DFT results

* CaZnMo2O8 (I-4): SG4 (remark: doubtful: it includes the strain energy of another functional's geometry) energy of mixing from CaMoO4 and ZnMoO4 in the I41/a structure 28.47 meV/atom